formula & case & functional & remark & equilibrium defect charge for any Fermi-level position within the band gap of monolayer MoS2 [e] \\
\hline
oxygen dangling bond (two hafnium neighbors) with added hydrogen close to the interface of amorphous HfO2 on single-layer MoS2 & a-HfO2 side of interface 2, d = 1.5 Å & HISS & one site in one model; shallow levels aren't counted; a lower structure may be missing & 0.00 \\
Cl_O at a singly Si-coordinated O dangling-bond site near the amorphous SiO2/1L-MoS2 interface & a-SiO2 side of interface 1, d = 0.5 Å & HSE06+D3(BJ) & one site in one model; shallow levels aren't counted & 0.00 \\
near-interfacial H_i defect in the a-Al2O3/single-layer MoS2 heterostructure & host a-Al2O3, depth from interface 1: 2.4 Å, bonded neighbors: 1 O at q = +1, 1 H at q = -1 & HISS & one site in one model; shallow levels aren't counted; its depth differs with its charge & 1 \\